## MgAlInS4 (P222)
HSE06 results
remark: doubtful: it includes the strain energy of another functional's geometry
energy of mixing from MgIn2S4 and MgAl2S4 in the P-42m structure: -4.282 meV/atom